DFT results

* orthorhombic ordered In0.75Al0.25As0.75Sb0.25 (No. 25): CHGNet 0.3.0 (machine-learned potential) (remark: without LO-TO splitting) ω_max(Γ) 239 cm⁻¹